Calculated properties

CdAl11 in Amm2
functional: RPBE
theoretical band gap: 0.0 eV